When N at a subsurface interstitial site of Cu(100) (1.7 N atoms/nm², lowest-energy site within 2.15 Å below the surface) is calculated with rev-vdW-DF2, the wavenumber ν̃ of the lowest of three localised nitrogen vibrations in a static lattice is 430 cm⁻¹, the median of the three nitrogen vibration frequencies in the rigid-lattice approximation is 509 cm⁻¹ and the highest of the three N normal-mode frequencies in a rigid host is 512 cm⁻¹.

We ran optB88-vdW//r2SCAN+rVV10 on an inhibitor layer of butanethiol (bound by BuSH → C4H9* + S* + ½ H2) on bare W(110) (1.48 nm² cell) (remark: r2SCAN+rVV10 missed its lab check on layers' densities and losses; its electronic state is in doubt; the first product reacted further; this form may be reached only by further steps) and found that its differential reaction energy per molecule between coverages of 2.7 and 3.4 nm⁻² is -2.50 eV.

We ran B2GP-PLYP-D3(BJ)//ωB97X-D3(BJ) on the reaction InClI2(g) → InClI(g) + I(g) (remark: not checked against measurements) and found that its BDE at 0 K is 2.59 eV.

When a single Ir adatom at an Ti-substituted A-type step of Ir(111), with every second edge atom replaced by Ti is calculated with GGA-PBEsol (remark: the same calculation in r2SCAN+rVV10 missed its lab check on metal adatoms; the added element's arrangement is assumed), the adsorption energy at the step foot, relative to the free atom (negative = bound) is -8.005 eV.

We ran r2SCAN+rVV10 on a silicon dangling bond back-bonded to three nitrogen atoms near the interface of Si3N4 on polar GaN faces (1.0 Å into the amorphous Si3N4 from interface 2, the N face, (000-1), of GaN against Si3N4, total charge 0, reaction: Si• + H2 → Si-H + H) (remark: one path at one site in one model; not checked against measurements) and found that its E_TS − E_IS is 0.56 eV.

When a pair of neutral Co and Sb atoms in vacuum (lowest electronic state found, classical scattering, repulsive part of the potential, vs. center-of-mass energy) is calculated with scalar-relativistic MP2 (remark: not checked against measurements; less sure, as one determinant describes the pair poorly; far from CCSD(T), as second order isn't enough), the MTCS at 100 eV is 4.36 Å².

We ran HSE on interstitial manganese within the layer of free-standing single-layer 2H-WSe2 (remark: the same atoms are lower as another defect; such sites, shapes and spins missed their lab check) and found that its N_↑ − N_↓ (q = +1) is 2 Bohr magnetons, its shortest Mn–W interatomic distance at charge +1 is 2.31 Å, its net atomic charge of Mn from Bader analysis, charge state +1 is 0.57 e, its N_↑ − N_↓ (q = 0) is 3 Bohr magnetons, its shortest Mn–Se interatomic distance at charge 0 is 2.28 Å and its net atomic charge of Mn from Bader analysis, charge state 0 is 0.48 e.

When zinc blende Al0.67Sc0.33N with Zn on 6.25% of the cation sites and compensating vacancies on 2.08% of the N sites (stress-free, one quasi-random Al29Sc16Zn3N47 cell) is calculated with r2SCAN+rVV10, the CN_eff(N) is 3.8 and the mean bond length around N is 1.951 Å.

When Fe substituting for Zn at the I2 intrinsic stacking fault on (0001) in ZnO [P63mc] (in the q = +1 charge state) is calculated with r²SCAN (remark: not checked against measurements), the dopant segregation energy at the site closest to the fault plane, taken from the side of the polar fault with the lower dopant energy, negative values meaning segregation is favored is 0.106 eV and the dopant segregation energy at the most favorable site near the fault, taken from the side of the polar fault with the lower dopant energy, negative values meaning segregation is favored is 0.003 eV.

When the gas-phase electron-impact dissociative ionization e + SiF3I → SiF2I⁺ + F + 2e is calculated with r2SCAN-D4//ωB97X-D3(BJ) (remark: not checked against measurements), the 0 K thermochemical limit for the reaction is 14.81 eV.

We ran HSE on Li at an interstitial site in monoclinic HfO2 (at the lowest point of the migration energy curve) (remark: not checked against measurements) and found that its lowest principal value of the force dipole tensor at defect charge q = +1, Fermi level at the top of the valence band (positive when it dilates the crystal) is -2.2 eV, its median eigenvalue of P_ij for q = +1 and E_F = E_v (positive = lattice expansion) is 2.9 eV and its maximum eigenvalue of the elastic dipole tensor P_ij for q = +1 and E_F = E_VBM (positive = expansive) is 8.3 eV.

We ran transition-state theory on r2SCAN+rVV10 (no better than guessing on published processes) on the initial uptake of RuO4 after the inhibitor thiophene (100 Pa; a layer with a one-molecule gap in each cell wherever it stays) on bare TiN(100) versus amorphous Si3N4 with 4.3 NH2 and 4.3 NH per nm² (precursor at 10 Pa) (remark: this method missed its lab check on sticking probabilities; first steps on ideal surfaces, not a film's selectivity; one patch of a glass that a learned potential made; the limits are for a further step that takes 1 s or no time; the slab has a lower form; this approach missed its lab check on selectivity) and found that its lower limit of log10 of the uptake rate on TiN(100) over that on Si3N4 at 150 °C is 7.5, its lower limit of log10 of the uptake rate on TiN(100) over that on Si3N4 at 250 °C is 6.9, its lower limit of log10 of the uptake rate on TiN(100) over that on Si3N4 at 350 °C is 6.4, its upper limit of the base-10 logarithm of the uptake rate on TiN(100) relative to Si3N4 at 150 °C is 10.4, its upper limit of the base-10 logarithm of the uptake rate on TiN(100) relative to Si3N4 at 250 °C is 9.2 and its upper limit of the base-10 logarithm of the uptake rate on TiN(100) relative to Si3N4 at 350 °C is 8.4.

We ran r²SCAN on an O atom (bonded to 1 Ga and 3 Zn; 3.12 Å from the defect) at an O vacancy holding one H (charge +1; as H on metal; the missing O was bonded to 1 In and 3 Zn; nearest metals Zn at 1.9 Å, Zn at 1.9 Å, Zn at 1.9 Å, In at 2.4 Å and Zn at 3.4 Å) in non-crystalline In–Ga–Zn oxide with [In]:[Ga]:[Zn] = 1:1:4 (remark: not checked against measurements; a learned potential made the glass; without the cell's charged background, about 0.2 eV higher per unit of positive charge; with the core hole its sign may differ) and found that its initial-state chemical shift of the O 1s binding energy from its mean in the defect-free film is -0.17 eV and its initial-state chemical shift of the O 1s XPS binding energy from the same atom's defect-free value is 0.13 eV.

We ran r²SCAN on an As dangling bond (backed by one As, one Ga and one In) with O in place of the As near the interface of Al2O3 on As-terminated In0.5Ga0.5As(001) (0.9 Å inside the In0.5Ga0.5As from interface 1, where its top As-terminated (001) surface meets Al2O3) (remark: one site in one model; a metastable level in HSE06; the same calculation in HSE06 missed its lab check) and found that its trap energy E_T − E_V for the 0/-1 transition, with respect to the In0.5Ga0.5As valence band is 0.16 eV.

We ran HISS + transition-state theory with a kT/h prefactor on a Si dangling bond (backed by one Ge, one O and one Si) near the interface of HfO2/SiO2 on Si0.75Ge0.25(001) strained to Si (0.6 Å into the Si0.75Ge0.25 from interface 1, the upper (001) face of Si0.75Ge0.25 against SiO2, total charge 0, reaction: Si-F + H2O → Si-OH + HF) (remark: one path at one site in one model; more than one step, with one saddle converged; not checked against measurements) and found that its log10(k_rev/s⁻¹) with zero-point energy correction at 125 °C is -5.9 and its log10(k_rev/s⁻¹) with zero-point energy correction at 400 °C is 2.0.

When NbF2 adsorbed on Si-terminated NbSi2(10-12) is calculated with r2SCAN+rVV10//rev-vdW-DF2 (remark: the same calculation in rev-vdW-DF2 missed its lab check; the surface itself rearranges), the E_f [reference phases: Nb(s), HF(g), H2(g)] is -3.18 eV.

We ran r2SCAN-D4//PBE0-D3(BJ) on the gas-phase reaction BH2(NEt2) → BH2(NHEt) + C2H4 (remark: not checked against measurements) and found that its one-step enthalpic barrier at 298 K is 336.4 kJ mol⁻¹.

When slip by 1/2[1-10] on the (111) plane in Cu3Au [Pm-3m] (slip between atomic layers 2.09 Å apart, 3% compression along the plane normal, energies as enthalpies at fixed normal stress) is calculated with PBEsol on r2SCAN geometries (remark: not checked against measurements), the γ_usf with in-plane atomic positions held fixed and relaxation along the plane normal is 725 mJ/m² and the γ-surface energy at the full slip vector, atoms relaxed only perpendicular to the slip plane is 168 mJ/m².

We ran r2SCAN-D4//ωB97X-D3(BJ) on the gas-phase dissociative electron attachment e⁻ + MoMeCl2 → MoMeCl⁻ + Cl (remark: not checked against measurements) and found that its 0 K thermochemical limit for the reaction is 2.70 eV.

When one added water molecule (whole or as two hydroxyls) in amorphous In-Zn oxide (In:Zn = 5:1) (at a site beside a void where it rests at charge 0 as two hydroxyls, with O bonded to Zn at 2.00 Å, In at 2.27 Å, In at 2.28 Å, and O bonded to Zn at 2.10 Å, In at 2.20 Å, In at 2.22 Å, Fermi level at the conduction band minimum, against water vapour) is calculated with HISS (remark: a learned potential made the glass; not checked against measurements, and a related check on crystals missed; without dispersion; one site in one model), the formation energy in charge state 0 is -1.59 eV.

When the gas-phase dissociative ionization e⁻ + V(O)H → VH + O⁺ + 2 e⁻ is calculated with B2GP-PLYP-D3(BJ)//ωB97X-D3(BJ) (remark: not checked against measurements), the 0 K thermochemical limit for the reaction is 20.19 eV.

We ran HSE on an aluminum–oxygen divacancy in theta-Al2O3 (ground-state configuration in each charge state) (remark: not checked against measurements) and found that its relaxation volume of the defect with charge +1, electron chemical potential at the VBM is -0.9 Å^3 and its charge-state +1 relaxation volume, Fermi level pinned to the conduction band edge is 6.4 Å^3.

When the Mg vacancy adjacent to H at an interstitial site in MgO [Fm-3m] (charge +1, spin 1, about Cs symmetry, nucleus: O with 5 Mg at 2.12 to 2.24 Å, with the most spin) is calculated with r2SCAN on HSE06 geometries (remark: HSE06, which gave the structure, may spread the hole too far; in a test radical the isotropic part was over 25% off the all-electron value), the Fermi contact hyperfine coupling a_iso of ¹⁷O is -38.0 MHz and the uniaxial hyperfine constant b of the oxygen-17 nucleus (A∥ = a + 2b) is -44.7 MHz.

We ran ωB97M-V//ωB97X-D3(BJ) on the gas-phase dissociative ionization e⁻ + AlMe(NH2) → Al(NH2) + CH3⁺ + 2 e⁻ (remark: not checked against measurements) and found that its 0 K thermochemical limit for the reaction is 11.26 eV.

When the reaction Si-C + HF → Si-F + H-C of one molecule with one Si-C bond in amorphous SiBCN network in which 8% of the atoms are hydrogen (simulation cell Si28B24N54C8H10) (at one 1.98 Å bond picked for a low transition state, with the attacked Si bonded to 3 N and 1 C, and the leaving C to 1 B and 3 Si at angles of 97°, 102° and 136° to the bond, before the molecule comes) is calculated with r2SCAN+rVV10 (remark: the glass is a bond-switching model), the q_Bader(attacked Si) is 2.97 e and the AIM charge on the departing carbon atom is -2.68 e.

When N at the O position adjacent to S at the O position in low quartz (SiO2) (charge -1, atom: Si with 1 N at 1.61 Å, 2 O at 1.65 to 1.66 Å and 1 S at 2.14 Å, 1.6 Å from the defect) is calculated with HSE06 ΔSCF on r2SCAN geometries (remark: such values missed their lab check; the frozen core may make Si's shifts 10 to 20% too large), the Si 2p core-level shift (CLS) referenced to the ideal bulk crystal is -2.63 eV.

We ran rev-vdW-DF2 on SiH4 on Si-terminated NiSi2(111) (remark: this method missed its lab check) and found that its adsorbate binding energy (negative = attractive) is -0.21 eV.

When the gas-phase dissociation Mo(CO)4(NMe3) → Mo(CO)3(NMe3) + CO is calculated with PBE0-D3(BJ)//ωB97X-D3(BJ) (remark: not checked against measurements), the BDE at 0 K is 1.63 eV.

We ran ωB97M-V/SMD//B3LYP-D4 with no outer waters on the complexation reaction [Ru(H2O)6]³⁺ + C10H8N2 = [Ru(C10H8N2)(H2O)4]³⁺ + 2 H2O in water (ligand, in any protonation state: 2,2′-bipyridine) (remark: this method missed its lab check; the method's mean absolute error on like measurements is 8.1 log units) and found that its decadic logarithm of the complexation constant at 25 °C is 25.7 and its standard reaction Gibbs energy at 25 °C is -146.7 kJ mol⁻¹.

When the reaction SiHF2* → SiHF* + F* on Si-terminated CoSi2(111) is calculated with harmonic transition-state theory on r2SCAN+rVV10//rev-vdW-DF2 (remark: the same calculation in rev-vdW-DF2 missed its lab check on barriers), the base-10 logarithm of the forward reaction rate constant in s⁻¹ at 200 °C is 7.6, the base-10 logarithm of the forward reaction rate constant in s⁻¹ at 300 °C is 8.5, the base-10 logarithm of the forward reaction rate constant in s⁻¹ at 400 °C is 9.1 and the log10 k_b (s⁻¹ per site, unit coverages) at 300 °C is 9.6.

When a free-standing 1.52 nm diameter [110] nanowire of RhAl [Pm-3m] (58 atoms per repeat, as Al29Rh29) is calculated with PBEsol on rescaled r2SCAN geometries (remark: its moments gain little, and may vanish with more k-points), the g(E_F), electronic density of states per atom at the Fermi level is 0.438 states/(eV atom).

When the gas-phase reaction BCl2(NMe2) → BHCl2 + MeN=CH2 is calculated with ωB97M(2)//PBE0-D3(BJ) (remark: not checked against measurements), the one-step enthalpic barrier at 298 K is 275.0 kJ mol⁻¹.